According to HSE06 hybrid DFT, Nb substituting for Zr in monoclinic ZrO2 (space group No. 14) (charge -1, spin 1, about C1 symmetry, nucleus: Zr with 7 O at 2.07 to 2.26 Å, 3.43 Å from the atom with the most spin) (remark: hardly checked against measurements for such a metal; the isotropic part lacks core polarization) has an axial ⁹¹Zr hyperfine coupling b (A∥ = a + 2b) of 0.21 MHz.